Calculated properties

- RuMoN2 [R-3m], at 8 GPa: r²SCAN relative volume change -2.239 %
- Ru2Nb3N5 [R-3m], at 6 GPa: GGA-PBE relative volume change -2.221 %
- bismuth orthoniobate [I-4m2], under an applied pressure of 15 GPa: GGA-PBE relative volume change -8.444 %
- CoNi2Si6 [I4/mmm], under an applied pressure of 6 GPa: GGA-PBEsol relative volume change -3.128 %
- HfZrC2O8 [I-4m2], under an applied pressure of 3 GPa: GGA-PBEsol relative volume change -1.324 %
- ordered Ta0.2Nb0.8N [R-3m], under an applied pressure of 8 GPa: GGA-PBEsol relative volume change -2.237 %
- bismuth antimonate [I4_1/a], under an applied pressure of 7.5 GPa: GGA-PBE relative volume change -5.769 %
- gallium mononitride [P6_3/mmc], under an applied pressure of 6 GPa: rVV10 relative volume change -13.23 %
- Tl3Al3P3SbAs2 [P31m], under an applied pressure of 8 GPa: GGA-PBEsol relative volume change -9.852 %
- BVO4 [I-4], under an applied pressure of 4 GPa: r²SCAN (remark: doubtful) relative volume change -16.52 %
- Ga2Al4N3Sb3 [P3m1], under an applied pressure of 1 GPa: r²SCAN+rVV10 relative volume change -1.442 %
- hexagonal Ni2In [P63/mmc], at 4 GPa: GGA-PBE relative volume change -2.725 %